Computed values

Q: What does rev-vdW-DF2 give for HCOOH(ads) → CHOH(ads) + O(ads) on Ru(0001) with 0.6 nm⁻² of preadsorbed para-cymene (1.59 nm² cell, cymene: p-cymene) (remark: this method missed its lab check on clean surfaces' barriers; the clean surface's cell may differ in width)?
A: The difference in gas-referenced transition-state energy between the covered and clean surfaces (covered − clean) is -0.03 eV.

Task: estimate the r2SCAN+rVV10//rev-vdW-DF2 result for CH₃CH₂OH(a) → CH₃CHOH(a) + H(a) on Rh(111) precovered with 1.3 hexafluoroacetylacetonato ligands/nm² (1.57 nm² cell, hfac: hexafluoroacetylacetonate) (remark: the same calculation in rev-vdW-DF2 missed its lab check on clean surfaces' barriers; the slab's lower magnetic state isn't used; the clean surface's cell may differ in width).
Answer: difference in gas-referenced transition-state energy between the covered and clean surfaces (covered − clean) -0.39 eV

Q: What does optB88-vdW//rev-vdW-DF2 give for the reaction Mo(CH2CHCH2)Cp(CO)2* + H* → MoCp(CO)2* + CH3CHCH2* on Mo(321) precovered with 10.8 H per nm² (periodic surface cell of 1.67 square nanometres) (remark: the same calculation in rev-vdW-DF2 missed its lab check on clean surfaces' barriers; the clean surface's value is doubtful; the barrier may be too low, as DFT didn't follow the whole path; the clean surface was searched harder than the layer; the clean surface's cell may differ in width; it binds differently on the clean surface)?
A: The difference in gas-referenced transition-state energy between the covered and clean surfaces (covered − clean) is 2.61 eV.

Q: What does r2SCAN+rVV10//rev-vdW-DF2 give for the reaction Ir(CH2CHCHCH2)(Cp)* → Ir(CH2CHCHCH2)* + (Cp)* on Ir(211) precovered with 1.6 (Cp) per nm² (periodic surface cell of 1.82 square nanometres) (remark: the same calculation in rev-vdW-DF2 missed its lab check on clean surfaces' barriers; the barrier may be too high, as the path starts above the reactants' lowest state; the clean surface was searched harder than the layer; DFT didn't follow the whole path; the clean surface's value is doubtful; it binds differently on the clean surface)?
A: The difference in gas-referenced transition-state energy between the covered and clean surfaces (covered − clean) is 2.32 eV.